DFT results

r2SCAN+U fit to orders predicts that CrV2O6 in P21 has a Curie-Weiss temperature from energy mapping of 110 K.